evGW@r2SCAN predicts that a neutral fluorine-site vacancy in lithium thallium gallium fluoride LiTl₂GaF₆ in P-3m1, No. 164 (simulation box of 30 atoms) has a calculated maximum bandgap in the neighbourhood of the Fermi energy of 3.753 eV and a calculated gap between the highest occupied and lowest unoccupied levels of 3.497 eV.

r2SCAN meta-GGA predicts that a (010)-oriented surface of Zr-Ir-Al compound ZrIr₆Al₅ in Cmmm, No. 65 (d_slab = 18.8 Å) has an E_surf of 2.35 J m⁻².

BLYP gives the barium strontium tantalum nitride Ba₅SrTa₂N₆ in Amm2, No. 38 (remark: doubtful: it includes the strain energy of another functional's geometry) a heat of formation of -1.19 eV/atom.

TM gives a (10-10)-oriented surface of potassium rhodium telluride KRhTe₂ in P-3m1, No. 164 (d_slab = 14.1 Å) an E_vac − E_CBM of 3.63 eV.

HSE06 hybrid DFT gives a (100)-oriented surface of V-Ir-Ni compound VIr₈Ni₂ in C2/m, No. 12 (d_slab = 6.5 Å) a DOS within ~0.2 eV of EF of 0.628 states/eV per atom.

r2SCAN meta-GGA predicts that a (11-20)-oriented surface of Sr-Rh-Zn-In compound SrRhZnIn in R3m, No. 160 (d_slab = 6.6 Å) has an E_surf of 0.89 J m⁻².

HSE06 hybrid DFT predicts that a (010)-oriented surface of barium nickel germanide BaNiGe in Pnma, No. 62 (d_slab = 4.2 Å) has an IP of 2.68 eV.

MACE-MPA-0 (machine-learned potential) gives Re substituting for Mn in MnGaGe in P4/nmm (1 in 8) a substitution energy of 0.54 eV.

mBEEF gives a neutral carbon interstitial defect in ordered Hf₀.₂₅Zr₀.₇₅ in Pmm2, No. 25 (simulation box of 32 atoms) a DOS within ~0.4 eV of EF of 0.910 states/eV per atom.

r2SCAN+rVV10 predicts that a vanadium atom occupying an aluminum lattice site (next to 9 Al and 3 Mn) in gamma2-Al₈Mn₅ (1 out of 16) (remark: doubtful) has a substitution energy of -1.22 eV.

MACE-MPA-0 (machine-learned potential) predicts that the Ti-Au-Al compound Ti₃AuAl₂ in P4/mmm, No. 123 has a mean atomic volume of 16.5 A^3/atom.

vdW-DF3-opt2 gives the (110) surface of Sc2PdAg in P4/mmm (9.4 Å film) a work function Φ of 3.73 eV.

MACE-MPA-0 (machine-learned potential) predicts that the barium lanthanum silver sulfide BaLaAgS₃ in P2₁/m, No. 11 has a heat of formation of -1.65 eV/atom.

HSE12 gives a (110) film of Ca2PdAu (about 10 Å thick, with Mg for the outermost Ca) a calculated VBM–CBM gap of 0.00 eV.

DFT (PBEsol) predicts that ordered V₂Al₀.₅Ga₀.₅ in Cmmm, No. 65 has a mean atomic volume of 13.6 A^3/atom.

BLYP predicts that a nitrogen atom occupying an oxygen lattice site (site 2 of 2) in lanthanum scandium bismuth oxide LaScBi₂O₆ in R3, No. 146 (1 out of 24) (remark: doubtful: it includes the strain energy of another functional's geometry) has a substitution energy of 4.81 eV.

r2SCAN+D3(BJ)-ATM gives YBr3 in R-3 a mean atomic volume of 35.0 A^3/atom.

HSE06 hybrid DFT gives the (0001) surface of Au2Sb in P63/mmc (4.3 Å film) (remark: doubtful) a DOS within ~0.2 eV of EF of 0.547 states/eV per atom.

r2SCAN+SOC predicts that the (100) surface of Hf5TiN5 in C2/m (14.1 Å film) has a work function Φ of 3.33 eV.

r2SCAN meta-GGA gives a (100)-oriented surface of Na₂O₄PTl in I-42m, No. 121 (d_slab = 14.1 Å) an E_surf of 0.58 J m⁻².

HSE06 hybrid DFT gives a neutral copper-site vacancy in Nb-Pd-Cu compound NbPdCu₄ in F-43m, No. 216 (simulation box of 24 atoms) a DOS within ~0.4 eV of EF of 0.377 states/eV per atom.

HSE06 hybrid DFT predicts that a neutral carbon interstitial defect in Hf-Pd-Bi compound Hf₂Pd₉Bi in P4/mmm, No. 123 (24-atom supercell, elemental reference states) (remark: doubtful: it includes the strain energy of another functional's geometry) has an E_form of 3.03 eV.

DD-RSH-CAM predicts that Bi substituting for Mg in BaMgH4 in Cmcm (1 in 8) has a calculated gap between the highest occupied and lowest unoccupied levels of 1.686 eV, a net magnetic moment of the simulation cell (spin only) of 1 Bohr magnetons and a largest atomic spin magnetic moment of 0.350 Bohr magnetons.

DFT (PBEsol) gives Ti3WIr2 in P4/mmm a compression modulus of 231 GPa.